Within ωB97X-D3(BJ), the product complex of the gas-phase abstraction Cu(Me-amd) + O → Cu(CH3NC(CH3)NCH2) + OH (triplet; Me-amd: N,N'-dimethylacetamidinate) is found to have a scissile C–H bond distance of 5.13 angstrom, a C-H Mayer bond order (bond broken by the reaction) of 0.00, an O-H bond distance (bond that forms during the reaction) of 0.96 angstrom and a bond order (Mayer) of the O–H bond formed on going from reactants to products of 0.96.
Within r²SCAN with semicore states, an In atom (bonded to 5 O at 2.03 to 2.50 Å) in amorphous 5:1:6 indium-gallium-zinc oxide (sample 6, generated by quenching, no defect introduced) (remark: such values missed their lab check, which had only other elements; a learned potential made the glass) is found to have a ¹¹⁵In nuclear quadrupole coupling constant (C_Q) of 287 MHz.
An N atom (in C6H18N3Sn; bonded to 2 C and Sn, and to In of the surface; one of 2 alike) of reacted Sn(NMe2)4 (split into C6H18N3Sn (on In) and C2H6N (on P)) on bare InP(110) (coverage 0.68 per nm²) was studied in HSE06 ΔSCF on r²SCAN+rVV10 geometries (remark: not checked against measurements; other products may be lower), where its N 1s BE shift vs. N bonded to 2 C and Sn in Sn(NMe2)4(g) equals -0.47 eV.
Within PBEsol on r²SCAN geometries, an extra Ta atom in amorphous Ta40W35Si25 (relaxed from the largest voids, mean over sites) (remark: not checked against measurements; a learned potential made the glass; the glass settled further at some sites; an estimate, as the glass settled further at some sites) is found to have a solution energy with respect to elemental bulk Ta of 1.18 eV.